the reaction SiI3OC(CH3)(CHC(CH3)(O))* → acac* + SiI3* on Si-terminated PtSi(011) (axes b < a < c), acac: acetylacetonate / r2SCAN+rVV10//rev-vdW-DF2 (remark: the same calculation in rev-vdW-DF2 missed its lab check; a lower, chelated state may have been missed; only an estimate, as no saddle converged) / activation energy (E_a) relative to the adsorbed reactant state 1.27 eV
polar orthorhombic (Pca21) Hf0.5Zr0.5O2 with Ca on 6.25% of the cation sites and compensating vacancies on 3.12% of the O sites, (111) film at 0% biaxial strain, one quasi-random Hf15Zr15Ca2O62 cell, single domain, axis 1 the long one and 3 along the polarization as counted from fluorite / r²SCAN (remark: not checked against measurements) / piezoelectric stress coefficient e33 -0.97 C m⁻² / piezoelectric stress coefficient e31 -1.12 C m⁻² / piezoelectric stress coefficient e32 -1.49 C m⁻² / piezoelectric stress coefficient e15 -0.19 C m⁻² / piezoelectric stress coefficient e24 0.60 C m⁻²
amorphous InGaZnO4 of low density (5.53 g/cm³), O atom (bonded to 2 In, 1 Ga and 1 Zn; 2.99 Å from the defect) at an O vacancy holding one H (charge -1; as H on metal; the missing O was bonded to 1 In, 1 Ga and 1 Zn; nearest metals Ga at 1.8 Å, Zn at 1.9 Å, In at 2.6 Å, Ga at 2.8 Å and Ga at 3.4 Å) / LAK on r2SCAN geometries (remark: such values missed their lab check; a learned potential made the glass; metals trap two of the electrons, and in HSE06 such forms are almost never as stable as charge +1) / C_Q (e²qQ/h) of ¹⁷O -2.07 MHz
two-atom system of uncharged Li and Ti in free space, lowest electronic state found, the interaction energy over the bare nuclei's repulsion / scalar-relativistic r2SCAN (remark: not checked against measurements; r2SCAN's free Ti atom has a configuration that isn't the lowest in CCSD(T)) / V(r)/[Z₁Z₂e²/(4πε₀r)] at a separation of 0.5 Å 0.0982 / V(r)/[Z₁Z₂e²/(4πε₀r)] at a separation of 0.6 Å 0.0721 / V(r)/[Z₁Z₂e²/(4πε₀r)] at a separation of 0.7 Å 0.0538 / V(r)/[Z₁Z₂e²/(4πε₀r)] at a separation of 0.8 Å 0.0396 / V(r)/[Z₁Z₂e²/(4πε₀r)] at a separation of 0.9 Å 0.0285 / V(r)/[Z₁Z₂e²/(4πε₀r)] at a separation of 1 Å 0.0203
aqueous reaction H3PO4 + [Si(OH)3(OAl(OH)3)]⁻ → [P(O)(OH)2(OAl(OH)3)]⁻ + Si(OH)4, undissociated molecules at 1 mol/L in pure water, no explicit solvent / ωB97M-V/SMD//B3LYP-D4 (remark: checked against only a few measurements) / ΔG_rxn at 25 °C -31.8 kJ/mol / electronic energy difference ΔE_el (products minus reactants) -31.3 kJ/mol
an isolated pair of neutral Na and V atoms, lowest electronic state found, classical scattering by the repulsive part of the potential, by centre-of-mass energy / scalar-relativistic PBE0 (remark: not checked against measurements) / momentum-transfer cross section at 100 eV 2.85 Å² / momentum-transfer cross section at 300 eV 1.49 Å² / momentum-transfer cross section at 1000 eV 0.689 Å² / momentum-transfer cross section at 3000 eV 0.306 Å²
niobium subnitride [P-31m], substitutional Ni on the N site (NiN), the lowest of the inequivalent sites / r²SCAN (remark: not checked against measurements) / E_sol(Ni) vs. bulk Ni and N2 5.35 eV
polar orthorhombic (Pca21) HfO2 with Mn on 6.25% of the cation sites and compensating vacancies on 3.12% of the O sites, stress-free, one quasi-random Hf30Mn2O62 cell, uniform polarization reversal with oxygen crossing the cation planes, through Pbcm / r2SCAN+rVV10 / volume per cation at the transition state 32.57 Å³ / calculated VBM–CBM gap (at the transition state) 2.30 eV
O-vacancy defect near the SiO2–4H-SiC(11-20) interface, 3.0 Å into the amorphous SiO2 from interface 2, at a site bonded to 2 Si / HSE (remark: one site in one model; one charge is only metastable; this method missed its lab check) / E_t − E_v (+1/0), 4H-SiC -0.47 eV / (+1/0) level below E_C of 4H-SiC 3.60 eV / (+1/0) charge transition level above the a-SiO2 VBM 1.71 eV / (+1/0) charge transition level below the CBM of amorphous SiO2 5.77 eV
the (10-14)[1-210] symmetric tilt grain boundary in hcp Re / r²SCAN (remark: not checked against measurements) / Griffith work of fracture to the crystal's plain, relaxed surfaces 5.57 J/m^2 / work of separation of the perfect crystal along the grain boundary planes 6.96 J/m^2
amorphous indium zinc oxide with an atomic In:Zn ratio of 1:1, Zn atom (bonded to 4 O; 3.11 Å from the defect) at interstitial H (charge -1; as H on metal; nearest metals Zn at 1.6 Å, In at 2.1 Å, In at 2.3 Å, Zn at 2.6 Å and Zn at 3.1 Å) / r²SCAN (remark: not checked against measurements; a learned potential made the glass; usually not the lowest form at this charge; includes a lasting rearrangement of the glass; without the cell's charged background, about 0.2 eV higher per unit of positive charge; with the core hole its sign may differ) / initial-state contribution to the Zn 1s binding energy shift from the average over Zn atoms in the defect-free film 0.35 eV / ΔE_B(Zn 1s, initial state) with respect to the same site in the defect-free cell 0.08 eV
Cu2O(100) with 5.6 bridging OH per nm² (a model of copper's native oxide), reaction [C4H12NSi]* + Ru(tmm)(CO)3 → [C4H12NSi]Ru(tmm)(CO)2* + CO (Ru(tmm)(CO)3 = tricarbonyl(trimethylenemethane)ruthenium) at a full inhibitor layer of bis(dimethylamino)dimethylsilane (bound by SiMe2(NMe2)2 + H* → SiC4H12N* + C2H7N; 1.4 per nm²), less one molecule per cell,, 1.43 nm² cell / optB88-vdW//r2SCAN+rVV10 (remark: not checked against measurements) / adsorbed-product state energy with respect to the isolated reactants 0.47 eV / overall energy change of reaction from isolated reactants to isolated products 0.82 eV
a free-standing (101) film of 12 cation layers cut from polar orthorhombic (Pca21) Hf0.5Zr0.5O2, polar axis c, Hf and Zr in alternate planes, with 1 × (OH⁻ added on the positive face and H⁺ added on the negative face) per 37 Å² cell / r2SCAN+rVV10 (remark: not checked against measurements) / interlayer relaxation between cation layers 7 and 8 relative to the bulk (numbered from the positive polar surface) -0.4 % / interlayer relaxation between cation layers 8 and 9 relative to the bulk (numbered from the positive polar surface) 0.7 % / interlayer relaxation between cation layers 9 and 10 relative to the bulk (numbered from the positive polar surface) -1.5 % / interlayer relaxation between cation layers 10 and 11 relative to the bulk (numbered from the positive polar surface) 4.9 % / interlayer relaxation between cation layers 11 and 12 relative to the bulk (numbered from the positive polar surface) -10.4 %
wurtzite AlN with Lu on 8.33% of the cation sites, (0001) film at +1% biaxial strain, one quasi-random Al44Lu4N48 cell / r2SCAN+rVV10 / ρ 4.046 g cm⁻³ / effective polar phonon frequency perpendicular to c 636 cm^-1 / effective polar-mode frequency along the c-axis 567 cm^-1
diamond cubic elemental silicon [Fd-3m], Pd at a substitutional site (PdSi), charge +1, spin 1/2, about C3v symmetry, nucleus: Si with 4 Si at 2.34 to 2.37 Å, 6.1 Å from the atom with the most spin, mean of 3 alike / r2SCAN on HSE06 geometries / Voronoi spin population of the atom 0.032 electrons
HfO2/SiO2 on Si(110), O atom (bonded to 2 Si at 1.61 to 1.67 Å with an angle of 139°; 3.3 Å from the defect's centre; 0.7 Å into the amorphous SiO2 from the Si/SiO2 interface at the channel's upper face) at a Si dangling bond (backed by three Si, a centre of the Pb family) (charge 0; spin moment 1 μB; 0.8 Å into the Si from the Si/SiO2 interface at the channel's upper face) in a stack / PBEsol ΔSCF on HSE06 geometries (remark: atoms' shifts narrowly missed their lab check; one small model of the interface) / initial-state part of the O 1s shift (relative to the mean line inside the amorphous SiO2 on the channel's upper face without the defect) 0.18 eV / final-state (screening) part of the O 1s shift (relative to the mean line inside the amorphous SiO2 on the channel's upper face without the defect) -0.61 eV